crystal & symmetry & system & theory & remark & result \\
\hline
(001)-oriented orthorhombic Sn₂CuAu surface & Pnnm & 8.6 Å thick film & PBEsol & doubtful & density of electronic states g(E) within roughly 0.2 eV on either side of the Fermi level 0.362 states/eV per atom \\
(001)-oriented cubic columbium carbide surface & - & 6.7 Å thick film & PBE & - & density of electronic states g(E) within roughly 0.2 eV on either side of the Fermi level 0.406 states/eV per atom \\
(100)-oriented face-centered tetragonal indium metal surface & - & 16.8 Å thick film & r2SCAN & - & density of electronic states g(E) within roughly 0.2 eV on either side of the Fermi level 0.378 states/eV per atom \\
(100)-oriented tetragonal Cu₂ThSi₂ surface & P4/nmm & 4.1 Å thick film & r2SCAN+SOC & doubtful & density of electronic states g(E) within roughly 0.2 eV on either side of the Fermi level 0.571 states/eV per atom \\
(001)-oriented CrB-type zirconium monosilicide surface & - & 5.7 Å thick film & PBE & doubtful & density of electronic states g(E) within roughly 0.2 eV on either side of the Fermi level 0.265 states/eV per atom \\
Ni2GeSi & Pmn21 & (100) surface, 6.7 Å film & PBEsol & - & density of electronic states g(E) within roughly 0.2 eV on either side of the Fermi level 0.435 states/eV per atom \\
(010)-oriented FeB-type NiY surface & - & 6.1 Å thick film & r2SCAN & - & density of electronic states g(E) within roughly 0.2 eV on either side of the Fermi level 0.608 states/eV per atom \\
metallic silver & - & slab cut parallel to the (001) plane, thickness of about 12 Å, with substitution of the outermost Ag by Pt & PBE & - & density of electronic states g(E) within roughly 0.2 eV on either side of the Fermi level 0.616 states/eV per atom \\
(010)-oriented orthorhombic TiVSi₂ surface & Cmmm & 6.3 Å thick film & LDA & - & density of electronic states g(E) within roughly 0.2 eV on either side of the Fermi level 0.812 states/eV per atom; spin polarisation near the Fermi level -8.86 %; largest atomic spin magnetic moment 0.811 Bohr magnetons \\
(001)-oriented MnP-type iridium monosilicide surface & Pnma & 6.3 Å thick film & PBE & - & density of electronic states g(E) within roughly 0.2 eV on either side of the Fermi level 0.388 states/eV per atom \\
monoclinic Al₄Cu₃ & C2/m & - & PBE & - & density of electronic states g(E) within roughly 0.2 eV on either side of the Fermi level 0.345 states/eV per atom \\
GaAl & Aem2 & (100) surface, 18.3 Å film & PBEsol & doubtful & density of electronic states g(E) within roughly 0.2 eV on either side of the Fermi level 0.199 states/eV per atom \\
(0001)-oriented hexagonal AgLi₃ surface & P6₃/mmc & 7.0 Å thick film & PBEsol & - & density of electronic states g(E) within roughly 0.2 eV on either side of the Fermi level 0.538 states/eV per atom \\
(11-20)-oriented rhombohedral NiFeSi₄ surface & R-3m & 7.6 Å thick film & WC & doubtful & density of electronic states g(E) within roughly 0.2 eV on either side of the Fermi level 0.684 states/eV per atom \\
(110)-oriented tetragonal AgRu₃ surface & P4/mmm & 7.6 Å thick film & PBE & doubtful & density of electronic states g(E) within roughly 0.2 eV on either side of the Fermi level 1.059 states/eV per atom \\
monoclinic ZrHfN₂ & C2/m & - & r2SCAN & - & density of electronic states g(E) within roughly 0.2 eV on either side of the Fermi level 0.303 states/eV per atom \\